Simulation summary

At the HISS level, the (Si_Hf–V_O) defect complex in monoclinic HfO2 (3-fold Hf-coordinated O site, mean distance 2.08 Å, total magnetic moment 0 μB for q = +2 and 1 μB for q = +1) (remark: one charge is never the lowest (negative U); such barriers missed their lab check, and real ones can be far lower) shows a Marcus barrier height for electron trapping at the defect with charge +2 of 0.01 eV.
At the DFT (r2SCAN) level, the (Pt_Si–C_i) defect complex in diamond cubic Si (μ_tot(q = +1) = 1 μB, μ_tot(q = 0) = 0 μB, q = 0 in a metastable atomic configuration) (remark: the same atoms are lower as another defect; a lower electronic state was found; other motions may carry the capture; such barriers missed their lab check, and real ones can be far lower) shows a Marcus barrier height for electron trapping at the defect with charge +1 of 0.96 eV.